Calculated properties

Within rev-vdW-DF2, TiN(100) with Zr in place of one Ti atom 0.2 Å below the surface is found to have a height of Zr above the clean surface's top atoms of 0.00 Å, a displacement of Zr from the lattice site of 0.18 Å, a distance from Zr to the nearest N of 2.12 Å, a distance from Zr to the nearest Ti of 3.06 Å, a Bader charge of Zr of 2.03 e and a largest displacement of a host atom of 0.08 Å.